Calculated properties

crystal	system	theory	remark	result
hydrogen transfer from adsorbed COOH to the Si-terminated (10-11) surface of hexagonal MoSi₂ to form adsorbed CO₂	-	r²SCAN+rVV10//rev-vdW-DF2	the same calculation in rev-vdW-DF2 missed its lab check; the surface itself rearranges	energy barrier for the surface reaction from the adsorbed initial state 1.05 eV
dissociation of adsorbed AlO into adsorbed Al and O on Mo(321)	-	RPBE//rev-vdW-DF2	-	energy barrier for the surface reaction from the adsorbed initial state 0.87 eV
surface decomposition of SiHCl₂* to SiCl₂* + H* on the Si termination of TaSi₂(10-12)	-	rev-vdW-DF2	this method missed its lab check	energy barrier for the surface reaction from the adsorbed initial state 0.20 eV
CH₃C(CH)OH(ads) → CH₃C(C)OH(ads) + H(ads) on the Rh(111) surface	-	RPBE//rev-vdW-DF2	-	energy barrier for the surface reaction from the adsorbed initial state 0.03 eV
reaction chain-C6* → CCCCC* + C* on Al/Ni-terminated NiAl(110)	chain-C6: a chain of bare carbon atoms	RPBE//rev-vdW-DF2	-	energy barrier for the surface reaction from the adsorbed initial state 1.62 eV
transfer of one oxygen atom from adsorbed MoOCl₂ to the Mo/N-terminated β-Mo₂N(001) surface to leave adsorbed MoCl₂	-	rev-vdW-DF2	this method missed its lab check	energy barrier for the surface reaction from the adsorbed initial state 1.03 eV
reaction Al(N(CH3)2)2(Cp)* → Al(N(CH3)2)(Cp)* + N(CH3)2* on Al-terminated Al3Ti(110)	-	RPBE//rev-vdW-DF2	-	energy barrier for the surface reaction from the adsorbed initial state 0.36 eV; TS energy vs. gas-phase reactant -0.38 eV
CH₂C(O)O(ads) → CH₂CO(ads) + O(ads) on the Cu(111) surface	-	r²SCAN+rVV10//rev-vdW-DF2	the same calculation in rev-vdW-DF2 missed its lab check; the top lies below the separated reactants or products	energy barrier for the surface reaction from the adsorbed initial state 1.09 eV
reaction Ru(chd)* → Ru* + chd* on Ru(0001)	chd: 1,3-cyclohexadiene	optB88-vdW//rev-vdW-DF2	the same calculation in rev-vdW-DF2 missed its lab check	energy barrier for the surface reaction from the adsorbed initial state 0.64 eV
B–N bond cleavage in adsorbed BN, leaving B* and N*, on CoSi₂(111) with Si termination	-	optB88-vdW//rev-vdW-DF2	the same calculation in rev-vdW-DF2 missed its lab check; the saddle has no imaginary mode on a rigid slab	energy barrier for the surface reaction from the adsorbed initial state 1.95 eV
reaction Pt(MeCp)(CH3)* → Pt(MeCp)* + CH3* on Pt(111)	-	RPBE//rev-vdW-DF2	-	energy barrier for the surface reaction from the adsorbed initial state 0.79 eV
SiF₄(ads) → SiF₃(ads) + F(ads) on the Ir(111) surface	-	rev-vdW-DF2	this method missed its lab check	energy barrier for the surface reaction from the adsorbed initial state 0.98 eV; TS energy vs. gas-phase reactant 0.77 eV